Computed values

Task: estimate the r2SCAN+rVV10 result for NbNOF6 (space group I213).
Answer: net magnetization 0.0 μ_B/atom

Task: estimate the r2SCAN result for Pt7Si4 (space group P-43m).
Answer: net magnetization 0.0 μ_B/atom

Task: estimate the r2SCAN result for Rb4Pd (space group P-3m1).
Answer: net magnetization 0.0 μ_B/atom

Q: What does HSE06 give for YBiTe3 (space group Fddd)?
A: The net magnetization is 0.0 μ_B/atom.

Task: estimate the r2SCAN+U result for CaV2O6 (space group P2/c).
Answer: net magnetization 0.0 μ_B/atom

Q: What does r2SCAN give for MnAlGe (space group Imm2)?
A: The net magnetization is 0.0 μ_B/atom.
Measurements on MnAlGe (Cu2Sb type, P4/nmm) find a saturation moment per atom of 0.567 μB.

Q: What does r2SCAN+rVV10 give for Cs3AgAu3 (space group Cmcm)?
A: The net magnetization is 0.0 μ_B/atom.

Task: estimate the r2SCAN result for zinc-blende SnGe.
Answer: net magnetization 0.0 μ_B/atom

Q: What does PBEsol give for Ba4SrRh2Pd2Ge4H5F (space group Imm2)?
A: The net magnetization is 0.0 μ_B/atom.

Task: estimate the r2SCAN+U result for CrRu(BO3)2 (space group R-3).
Answer: net magnetization 0.2 μ_B/atom

Task: estimate the r2SCAN+rVV10 result for Ge4Re3Te3 (space group Im-3m).
Answer: net magnetization 0.0 μ_B/atom

Q: What does r2SCAN give for In2SbTe (space group P4/mmm)?
A: The net magnetization is 0.0 μ_B/atom.